Calculated properties

We ran PW91 on a 2D slab of Bi₂Sb₂Te₅Se (remark: doubtful) and found that its electron affinity (EA) is 4.11 eV.
We ran LAK on the (010) AgCuS surface (space group Cmcm, no. 63) (6.8 Å thick film) and found that its IP is 5.04 eV.
When the (101) Hf₂Ga surface (space group I4/mcm, no. 140) (4.2 Å thick film) is calculated with DFT (PBEsol), the DOS near EF (about ±0.2 eV) is 1.265 states/eV per atom.
We ran r2SCAN meta-GGA on the (112̄0) GeSi₂C₂Sn surface (space group P3m1, no. 156) (3.5 Å thick film) and found that its electron affinity (EA) is 4.10 eV.